- WMoS2Se2 in P3m1, -0.75% biaxial strain in the (0001) plane: vdW-DF-C09 electron effective mass 0.52 m₀
- Ag2ZnHgAs2S6 in P1, on the lattice of Ag2CdHgAs2S6: PBEsol electron effective mass 0.52 m₀
- ordered Ba0.5Sr0.5ZrO3 in P4/mmm: PBE electron effective mass 0.48 m₀
- thortveitite-type indium disilicate, biaxial ε∥ = +2.25%, (100) plane: PBE+D3(BJ) electron effective mass 0.33 m₀
- ordered InTe0.125S0.125Se0.75 in R3m: PBE+D3(BJ) electron effective mass 0.08 m₀
- ordered Sn0.25Ge0.5Si0.25O2 in Immm, under uniaxial strain of +4.5% in the [001] direction: PBE+D3 electron effective mass 0.24 m₀
- ordered Mg0.25Cd0.25Zn0.5O in P3m1: LDA electron effective mass 0.11 m₀
- gallium nitride in P63/mmc: GLLB-SC electron effective mass 0.22 m₀ [experiment: GaN (P63mc): electron mass 0.2 m_e]
- Cs2PtGe2 in P-3m1: MS2 electron effective mass 0.20 m₀
- 4H-zinc sulphide in P63mc: PBE electron effective mass 0.17 m₀ [experiment: ZnS (hexagonal (C6v)): electron mass 0.28 m_e (single crystal)]
- orthorhombic tridymite (silica) in C2221, under uniaxial strain of -1% in the [100] direction: r2SCAN electron effective mass 0.55 m₀ [experiment: SiO2 (amorphous): electron mass 0.5 m_e (film, tunnelling effective mass, thermally grown thin oxide, Fowler-Nordheim tunnelling)]
- ordered Hf0.25Zr0.75O2 in P-4m2, under uniaxial strain of +0.8% in the [110] direction: PBEsol electron effective mass 0.81 m₀
- rhombohedral potassium niobate in R3m: PBE electron effective mass 1.02 m₀
- InGaS2 in P63mc, +1.5% biaxial strain in the (0001) plane: PBE+D3(BJ) electron effective mass 0.15 m₀
- Li2BiGaO4 in P-3m1: r2SCAN electron effective mass 0.32 m₀
- Zn2As2O7 in C2/m, -2% biaxial strain in the (010) plane: PBEsol electron effective mass 0.28 m₀
- barium aluminum tantalate in P4/mmm: r2SCAN (remark: doubtful) electron effective mass 0.44 m₀
- Sn3GeSe4 in Imma: mBJ electron effective mass 0.17 m₀
- ordered Sn0.125Si0.875C in P3m1: GFN1-xTB (tight binding) electron effective mass 0.74 m₀
- In2GaAlO6 in Cm: PBE electron effective mass 0.22 m₀
- Li2SrGeS4 in I-42m, biaxial ε∥ = +0.8%, (001) plane: PBE electron effective mass 0.43 m₀
- ordered Mg0.5Zn0.5In2O4 in F-43m: PBEsol electron effective mass 0.20 m₀
- ordered Ba0.5Sr0.5ZnOS in Amm2, biaxial ε∥ = -2.25%, (001) plane: r2SCAN+rVV10 electron effective mass 0.44 m₀
- WMoSe2Te2 in P-6m2: PBE+rVV10L electron effective mass 0.68 m₀